r²SCAN predicts that Hf₀.₅Zr₀.₅O₂:(Sr,Nb) in the polar Pca2₁ phase, on 6.25% and 12.5% of cation sites respectively (zero external stress, one Hf₁₃Zr₁₃Nb₄Sr₂O₆₄ SQS supercell, one domain, index 1 for the long axis and 3 for the polar axis, pointing along P relative to fluorite) (remark: not checked against measurements) has a second-order elastic constant C44 of 76 GPa, a second-order elastic constant C55 of 65 GPa and a second-order elastic constant C66 of 100 GPa.
r²SCAN gives CTa (No. 225) (under (001)[110] shear, all other stress components relaxed) (remark: past the first instability in r2SCAN) a Cauchy shear stress τ under 21% shear deformation of 34.9 GPa, a Cauchy shear stress τ under 24.5% shear deformation of 37.0 GPa, a Cauchy shear stress τ under 25.7% shear deformation of 37.1 GPa, a Cauchy shear stress τ under 28% shear deformation of 36.6 GPa and a Cauchy shear stress τ under 31.5% shear deformation of 33.7 GPa.
r2SCAN+rVV10 predicts that the reaction B-N + HCl → B-Cl + H-N of one molecule with one B-N bond in amorphous sp²-bonded BN (at one 1.47 Å bond picked as typical, with the attacked B bonded to 3 N, and the leaving N to 3 B at angles of 110° and 122° to the bond) (remark: this method missed its lab check on reaction energies; the glass is a bond-switching model; the molecule splits at another bond first) has a reaction energy relative to the gas-phase molecule and the pristine glass (negative = exothermic) of -0.13 eV.
r2SCAN+rVV10//rev-vdW-DF2 predicts that the splitting of surface-bound SiH₂N(CH₃)₂ into surface-bound SiHN(CH₃)₂ and one hydrogen adatom on the molybdenum/silicon-terminated (110) face of tetragonal MoSi₂ (remark: not checked against measurements) has a reaction energy for separately adsorbed reactants and products of -0.08 eV.
r2SCAN with HSE06 band edges predicts that Zn-site Au (Au_{Zn}) in ordered Mg₀.₂₅Zn₀.₇₅Se (No. 215) (ordered alloy, chemical potentials referenced to the elemental phases) (remark: not checked against measurements) has a defect formation enthalpy with the Fermi energy at midgap of 2.43 eV and an energetically most favorable charge state, Fermi level halfway between VBM and CBM of -1 e.
PBE0-D3(BJ) gives the gas-phase reaction La(OtBu)3 + NH3 → La(NH2)(OtBu)2 + tBuOH (remark: not checked against measurements) a reaction entropy change at 298 K, 1 bar of 44 J/(mol K).
r2SCAN ΔSCF on r2SCAN+rVV10 geometries gives a C atom (in C6H5CoO; bonded to H, 2 C and Co; one of 5 alike) of the adsorbed product of the step CoCp(CO)2 → Co(C5H5)(CO)* + CO* on bare TiN(100) surface (θ = 0.86 nm⁻²) (remark: not checked against measurements; the product may have lower forms) a core-level C 1s binding-energy shift (relative to C bonded to H, 2 C and Co in gaseous CoCp(CO)2, after adding the adsorbate-free surface's work function) of -3.51 eV, an initial-state part of the C 1s shift (relative to C bonded to H, 2 C and Co in gaseous CoCp(CO)2, after adding the adsorbate-free surface's work function) of -1.51 eV and a final-state (screening) part of the C 1s shift (relative to C bonded to H, 2 C and Co in gaseous CoCp(CO)2, after adding the adsorbate-free surface's work function) of -2.00 eV.
rev-vdW-DF2 gives the reaction Ir(C2H4)2(Cp)* → Ir(C2H4)(Cp)* + C2H4* on Ir(211) precovered with 7.7 NH per nm² (supercell area of 1.82 nm²) (remark: this method missed its lab check on clean surfaces' barriers; an adsorbate's ring lies on the surface, and has nearly left its metal; the barrier may be too high, as the path starts above the reactants' lowest state; DFT didn't follow the whole path) an ETS − EIS, with the adsorbed reactant as initial state of 0.48 eV.
r2SCAN+rVV10//rev-vdW-DF2 predicts that H₂ adsorbed on CH₂CHCHCH₂-precovered Mo(110) with 1.8 CH₂CHCHCH₂ per nm² (supercell area of 1.12 nm²) (remark: the same calculation in rev-vdW-DF2 missed its lab check on clean surfaces; the layer has a lower arrangement that the search missed) has an E_ads (negative if bound) of -0.63 eV.
r2SCAN+rVV10 gives the band of the O-H stretch of weakly hydrogen-bonded OH bonded to two Zn (one mode per cell) at the reacting site after the step O-H* + O-AlCl2* → (O)2AlCl* + HCl (earlier: AlCl3 monomer binds at O-H and loses Cl as HCl) on amorphous InGaZnO4 with 6.9 OH per nm² (1.2 nm² cell) (remark: such values missed their lab check in r2SCAN+rVV10; one small patch, and a learned potential made the glass; other bonds also changed, which the equation doesn't show; the product may have lower forms) a harmonic wavenumber of 3639 cm^-1 and a harmonic vibrational frequency upon H-to-D isotopic substitution of 2649 cm^-1.
r²SCAN gives cleavage along the (100) plane of BeSe (No. 216) (complementary Se- and Be-terminated surfaces, initial interplanar distance 1.29 Å at the cleavage plane) a cohesive stress at a rigid separation of 0.15 Å of 10.9 GPa, a cohesive stress at a rigid separation of 0.3 Å of 19.5 GPa, a cohesive stress at a rigid separation of 0.45 Å of 25.7 GPa, a cohesive stress at a rigid separation of 0.6 Å of 29.8 GPa, a cohesive stress at a rigid separation of 0.8 Å of 32.7 GPa and a cohesive stress at a rigid separation of 0.9 Å of 33.2 GPa.
harmonic transition-state theory on rev-vdW-DF2 gives the elementary step CH₃CH* + * → CH₃C* + H* on NiAl(100) with Al termination (remark: this method missed its lab check on barriers) a log10 of the rate constant of the forward reaction in s⁻¹ at 200 °C of 0.2, a log10 of the rate constant of the forward reaction in s⁻¹ at 300 °C of 2.6, a log10 of the rate constant of the forward reaction in s⁻¹ at 400 °C of 4.2 and a lg(k_rev/s⁻¹) at 300 °C, site-normalised, unit coverages of 1.3.
PBEsol on HSE06 geometries predicts that a substitutional Zn dopant next to interstitial Cr (Zn_{Si}–Crᵢ) in c-Si (charge -1, spin 5/2, about C3v symmetry, nucleus: Si with 3 Si at 2.34 to 2.38 Å, 1 Zn at 2.45 Å and 1 Cr at 2.68 Å, 2.68 Å from the atom with the most spin, mean of 3 alike) (remark: rough, as it's sensitive to the k-mesh; the isotropic part lacks core polarization) has a ²⁹Si isotropic hyperfine coupling constant of 5.33 MHz and an anisotropic part b of the silicon-29 hyperfine interaction (where A∥ = a + 2b) of -1.94 MHz.
r2SCAN with half a core hole predicts that an O atom (neighbours Zn at 1.86 Å (which has 4 O), Zn at 1.88 Å (4 O), In at 2.03 Å (4 O)) in amorphous indium gallium zinc oxide with an atomic ratio of In:Ga:Zn = 5:1:6 (non-defective cell, melt-quench realization 5, spectrum broadened by 1 eV, photon energies calibrated using the experimental ZnO peak) (remark: not checked against measurements; a learned potential made the glass) has an O K-edge peak absorption cross section (single peak) of 1.26 Mb.
PBEsol on r2SCAN geometries predicts that Zr migration by the vacancy mechanism in RuTi (Pm-3m) (on Ti's site, paired with a vacancy of Ti) (remark: not checked against measurements) has an impurity–vacancy binding energy (positive if attractive) of 0.15 eV.
HSE gives Si on Al's site next to a vacancy of Al in wurtzite AlN (P63mc) (charge 0, spin 1, about C1 symmetry, nucleus: N with 3 Al at 1.86 to 1.89 Å, 3.51 Å from the atom with the most spin) a p contribution to the site's PAW-sphere spin magnetisation of 0.505 electrons.
RPBE on rescaled r2SCAN geometries gives a free-standing [001] nanowire (d = 0.49 nm) of SiTa₂ (No. 140) (Ta₄Si₂ per period, 6 atoms in total) (remark: run without spin, though it may be magnetic) a DOS at EF of 0.963 states/(eV atom).
r2SCAN+rVV10//rev-vdW-DF2 gives the reaction N2O* → NO* + N* on Ru(0001) precovered with 1.9 chd per nm² (1.59 nm² cell, chd: 1,3-cyclohexadiene) (remark: the same calculation in rev-vdW-DF2 missed its lab check on clean surfaces' barriers; the clean surface's value is doubtful; the clean surface's cell may differ in width) a transition-state energy relative to that on the clean surface, both referenced to the gas phase of -0.17 eV.
HSE predicts that a substitutional C dopant next to a substitutional P dopant (C_{Ge}–P_{Ge}) in diamond-cubic Ge (No. 227) (total magnetic moment 0 μB for q = +1 and 1 μB for q = 0) (remark: a lower electronic state was found; the pair isn't bound at some charges; such values missed their lab check) has a Franck–Condon energy EFC in final charge state +1, from the ground-state geometry of initial charge state 0 of 0.83 eV.
r2SCAN+rVV10 predicts that one adsorbed Mo atom on a (111)-oriented Au substrate compressed by 1.5% along both in-plane directions (remark: this method missed its lab check on metal adatoms; the adatom is metastable, as it's lower once it enters or rearranges the surface) has an adsorption energy relative to the free atom (negative = bound) of -2.474 eV.
PBEsol on HSE06 geometries predicts that interstitial Pt (Ptᵢ) in wurtzite GaN (charge +3, spin 1/2, about C1 symmetry, nucleus: Ga with 4 N at 1.89 to 1.99 Å and 1 Ga at 2.73 Å, 3.94 Å from the atom with the most spin) (remark: this charge is never the stable one; the isotropic part lacks core polarization) has an A_iso(⁶⁹Ga) of 27.2 MHz and a Ga-69 dipolar hyperfine constant A_dip (A∥ = A_iso + 2A_dip) of 7.83 MHz.
transition-state theory with Eckart tunneling on ωB97M-V//ωB97X-D3(BJ) predicts that the gas-phase protolysis WH2Cp2 + HN(CH3)2 → WH(N(CH3)2)Cp2 + H2 (remark: this method missed its lab check on rates) has a high-pressure-limit log₁₀(reaction efficiency per collision) at 100 °C of -43.2, a high-pressure-limit log₁₀(reaction efficiency per collision) at 200 °C of -35.2, a high-pressure-limit log₁₀(reaction efficiency per collision) at 300 °C of -30.0 and a high-pressure-limit log₁₀(reaction efficiency per collision) at 400 °C of -26.3.
PBEsol ΔSCF on r2SCAN+rVV10 geometries gives a C atom (in C7H11NZr; bonded to 3 H and N; one of 2 alike) of the adsorbed product of the step O-H* + O-Zr(C5H5)(NMe2)2* → (O)2Zr(C5H5)(NMe2)* + HNMe2 (earlier: ZrCp(NMe2)3 binds at O-H and loses NMe2 as HNMe2) on OH-terminated m-ZrO₂(1̄11) (4.5 bridging OH nm⁻²) (θ = 0.75 nm⁻²) (remark: its lab check passed, but had no case like this; the product may have lower forms) a C 1s BE (vs. E_vac of the adsorbate-free surface, one-point calibration to experiment) of 289.88 eV.
r2SCAN+rVV10 predicts that the reaction Ge-Se + HF → Ge-F + H-Se of one molecule with one Ge-Se bond in amorphous phase of GeSe₂ (for the bond with the lowest-lying transition state identified) (remark: barely checked against measurements; a learned potential made the glass; probably about 0.2 eV too low, to judge by coupled cluster on molecules) has a transition-state energy above the molecule's lowest state beside the bond of 0.50 eV.